Calculated properties

CsMnGa2(PO4)3·2H2O (space group C2/c) was studied in r²SCAN+U, where its stiffness coefficient c46 equals -0.2 GPa.